Computed values

Crystal	Space group	Theory	Result
Ti3Co2Ga	P4/mmm	r2SCAN meta-GGA	unscreened plasma energy of free electrons 2.67 eV; least unscreened plasma energy over polarisations 2.47 eV; lowest plasmon 15.58 eV; sunlight absorbed by an opaque piece 47 %; daylight through a 10 nm film 20 %; width of hyperbolic range 0.00 eV
Au4In3Sn3	P3m1	r2SCAN meta-GGA	unscreened plasma energy of free electrons 5.57 eV; least unscreened plasma energy over polarisations 4.34 eV; lowest plasmon 11.97 eV; plasmonic quality −ε1/ε2 at 633 nm 1.0; sunlight absorbed by an opaque piece 23 %; daylight through a 10 nm film 17 %
YAgGa	P-6m2	r2SCAN meta-GGA	unscreened plasma energy of free electrons 3.51 eV; least unscreened plasma energy over polarisations 3.32 eV; lowest plasmon 7.46 eV; plasmonic quality −ε1/ε2 at 633 nm 0.25; sunlight absorbed by an opaque piece 44 %; daylight through a 10 nm film 31 %
ScMg3Ni4	P4/mmm	r2SCAN meta-GGA	unscreened plasma energy of free electrons 5.08 eV; least unscreened plasma energy over polarisations 5.00 eV; lowest plasmon 13.84 eV; plasmonic quality −ε1/ε2 at 633 nm 0.56; sunlight absorbed by an opaque piece 36 %; daylight through a 10 nm film 38 %
Mg8NiCu2	C2/m	r2SCAN meta-GGA	unscreened plasma energy of free electrons 6.05 eV; least unscreened plasma energy over polarisations 5.29 eV; lowest plasmon 11.76 eV; plasmonic quality −ε1/ε2 at 633 nm 1.1; sunlight absorbed by an opaque piece 21 %; daylight through a 10 nm film 21 %
CaNi3Al2	P6/mmm	r2SCAN meta-GGA	unscreened plasma energy of free electrons 5.01 eV; least unscreened plasma energy over polarisations 2.71 eV; lowest plasmon 11.67 eV; plasmonic quality −ε1/ε2 at 633 nm 1.2; sunlight absorbed by an opaque piece 34 %; daylight through a 10 nm film 47 %
Pt7Zn3	C2/m	r2SCAN meta-GGA	unscreened plasma energy of free electrons 3.96 eV; least unscreened plasma energy over polarisations 3.46 eV; lowest plasmon 22.94 eV; plasmonic quality −ε1/ε2 at 633 nm 0.19; sunlight absorbed by an opaque piece 34 %; daylight through a 10 nm film 17 %
Cu4AlSi	Cmcm	r2SCAN meta-GGA	unscreened plasma energy of free electrons 7.00 eV; least unscreened plasma energy over polarisations 5.63 eV; lowest plasmon 16.76 eV; plasmonic quality −ε1/ε2 at 633 nm 0.51; sunlight absorbed by an opaque piece 27 %; daylight through a 10 nm film 27 %